Simulation summary

crystal & symmetry & method & remark & hole mass (harmonic mean over directions) [m_e] \\
\hline
BaCaSbF & P4/nmm & PBEsol & doubtful & 0.841 \\
rhombohedral Cl6In2LaNa & R3, rhombohedral & r²SCAN+SOC & - & 3.418 \\